gas-phase reaction V(NtBu)(OMe)3 → V(NtBu)(OMe)2 + OMe by a collision-limit estimate on PBE0-D3(BJ) (remark: not checked against measurements) => upper limit of log10 k∞ (k∞ in s⁻¹) at 200 °C -16.4, upper limit of log10 k∞ (k∞ in s⁻¹) at 300 °C -10.0, upper limit of log10 k∞ (k∞ in s⁻¹) at 400 °C -5.6
gas-phase reaction AlMeCl2(PMe3) → AlMeCl2 + PMe3 by a collision-limit estimate on r²SCAN-D4//PBE0-D3(BJ) (remark: not checked against measurements) => upper limit of log10 k∞ (k∞ in s⁻¹) at 200 °C 4.2, upper limit of log10 k∞ (k∞ in s⁻¹) at 300 °C 6.7, upper limit of log10 k∞ (k∞ in s⁻¹) at 400 °C 8.5
gas-phase reaction [Ag(iPr-amd)]2 → 2 Ag(iPr-amd), iPr-amd: N,N'-diisopropylacetamidinato by a collision-limit estimate on PBE0-D3(BJ) (remark: not checked against measurements) => upper limit of log10 k∞ (k∞ in s⁻¹) at 200 °C -12.5, upper limit of log10 k∞ (k∞ in s⁻¹) at 300 °C -6.6, upper limit of log10 k∞ (k∞ in s⁻¹) at 400 °C -2.5
the gas-phase reaction AlMe2(tBu) → AlMe2 + tBu by a collision-limit estimate on r²SCAN-D4//PBE0-D3(BJ) (remark: not checked against measurements) => upper limit of log10 k∞ (k∞ in s⁻¹) at 400 °C -0.4
gas-phase reaction Ti(NiPr2)(OMe)3 → Ti(OMe)3 + NiPr2 by a collision-limit estimate on PBE0-D3(BJ) (remark: not checked against measurements) => upper limit of log10 k∞ (k∞ in s⁻¹) at 200 °C -10.2, upper limit of log10 k∞ (k∞ in s⁻¹) at 300 °C -4.7, upper limit of log10 k∞ (k∞ in s⁻¹) at 400 °C -1.0
gas-phase reaction Rh(iPr-amd)(CO)2 → Rh(iPr-amd)(CO) + CO, iPr-amd: N,N'-diisopropylacetamidinato by a collision-limit estimate on PBE0-D3(BJ) (remark: not checked against measurements) => upper limit of log10 k∞ (k∞ in s⁻¹) at 300 °C -2.3, upper limit of log10 k∞ (k∞ in s⁻¹) at 400 °C 0.8
gas-phase reaction NbCl5(AsH3) → NbCl5 + AsH3 by a collision-limit estimate on ωB97M(2)//PBE0-D3(BJ) (remark: not checked against measurements) => upper limit of log10 k∞ (k∞ in s⁻¹) at 200 °C 11.9, upper limit of log10 k∞ (k∞ in s⁻¹) at 300 °C 12.8
gas-phase reaction W(CO)5(PH3) → W(CO)4(PH3) + CO by a collision-limit estimate on CCSD(T)//PBE0-D3(BJ) (remark: not checked against measurements) => upper limit of log10 k∞ (k∞ in s⁻¹) at 200 °C -1.9, upper limit of log10 k∞ (k∞ in s⁻¹) at 300 °C 1.6, upper limit of log10 k∞ (k∞ in s⁻¹) at 400 °C 4.1
gas-phase reaction [AlMe2(SMe)]2 → 2 AlMe2(SMe) by a collision-limit estimate on ωB97M-V//PBE0-D3(BJ) (remark: not checked against measurements) => upper limit of log10 k∞ (k∞ in s⁻¹) at 200 °C 1.5, upper limit of log10 k∞ (k∞ in s⁻¹) at 300 °C 4.8, upper limit of log10 k∞ (k∞ in s⁻¹) at 400 °C 7.0
the gas-phase reaction Ge(OAc)2 → Ge(OAc) + OAc by a collision-limit estimate on r²SCAN-D4//PBE0-D3(BJ) (remark: not checked against measurements) => upper limit of log10 k∞ (k∞ in s⁻¹) at 200 °C -22.1, upper limit of log10 k∞ (k∞ in s⁻¹) at 300 °C -14.9, upper limit of log10 k∞ (k∞ in s⁻¹) at 400 °C -9.8
the gas-phase reaction Mn(CO)4 → Mn(CO)3 + CO by a collision-limit estimate on CCSD(T)//PBE0-D3(BJ) (remark: not checked against measurements; a ground state's spin is unsure; a large T1 diagnostic; the program warned about an electronic state) => upper limit of log10 k∞ (k∞ in s⁻¹) at 200 °C -75.4, upper limit of log10 k∞ (k∞ in s⁻¹) at 300 °C -58.9, upper limit of log10 k∞ (k∞ in s⁻¹) at 400 °C -47.2